Calculated properties

Zr2AsO2 (space group P63/mmc) / GGA-PBE / total magnetic moment per atom 0.00 μ_B/atom
CeAgGe (space group P6_3mc) / r2SCAN meta-GGA / total magnetic moment per atom 0.00 μ_B/atom
Na5LaSe4 (space group I-42d) / r²SCAN+rVV10 / total magnetic moment per atom 0.00 μ_B/atom
MnV2F6 (space group P4_2/mnm) / r²SCAN+U / total magnetic moment per atom 0.11 μ_B/atom